According to r²SCAN, ZnAg2SiO4 (Pc) has a modulus of rigidity (G) of 18 GPa and a Young's modulus of 52 GPa.
According to r²SCAN, Al2BeLiSb3 (P6_3) has a modulus of rigidity (G) of 36 GPa and a Young's modulus of 88 GPa.